Calculations on orthorhombic ordered Ga0.25Al0.75As0.75P0.25 (space group #25) with r2SCAN (remark: without LO-TO splitting) yield a highest optical phonon frequency at Γ of 433 cm-1.

Calculations on tetragonal Ba2F2FeO2 (space group #139) with PET-OMat-S (machine-learned potential) (remark: without LO-TO splitting) yield a highest optical phonon frequency at Γ of 388 cm-1.

Calculations on famatinite In0.25Ga0.75As with HSE06 (remark: without LO-TO splitting) yield a highest optical phonon frequency at Γ of 268 cm-1.

Calculations on tetragonal AgAlS4Si (space group #82) with LDA (remark: without LO-TO splitting) yield a highest optical phonon frequency at Γ of 526 cm-1.